Simulation summary

formula; space group; system; method; work function [eV]
PtAg₃; -; (010) surface slab, roughly 8 Å in thickness, corresponding to a {110} face of the cubic parent; r2SCAN; 4.40
Sc5GeS4; I4/m; (001) surface, 10.4 Å film; PBEsol; 3.25
Pd₄BiAs₃; Imm2, orthorhombic; (1 0 0) surface, film 9.7 angstroms in thickness; BEEF-vdW; 4.86
NbMoSe₄; -; V_Se⁰ defect (next to 2 Mo and 1 Nb) in a sheet, calculated in a cell of 36 atoms; r2SCAN; 5.46